Simulation summary

With MACE-MPA-0+D3(BJ) (machine-learned potential), we obtain for GaBiIn₂S₆ in #8 a ΔHf of -0.6 eV/atom.

Calculations on LiSr₂AgO₄ in #123 with DFT (r2SCAN) yield an a of 5.715 Å, a lattice parameter c of 3.403 Å, a ρ of 5.290 g/cc and an average nearest-neighbor distance ⟨dNN⟩ of 2.171 Å.